Computed values

trigonal VZrS2Se2 [P-3m1], under biaxial strain of +3% in the (0001) plane / LDA / computed E_gap 0.00 eV
trigonal Li3Ag5 [P3m1] / PBE / computed E_gap 0.00 eV
ZnSe (zinc monoselenide), lattice fixed to that of ZnS / GW (G0W0@PBE) / computed E_gap 3.16 eV; vs lab value: unstrained ZnSe (phase not stated): band gap 2.7 eV (300 K, direct; zincblende and wurtzite not distinguished)
orthorhombic B2NP [Pmm2], at 1 GPa / PBE+D3(BJ) / computed E_gap 0.32 eV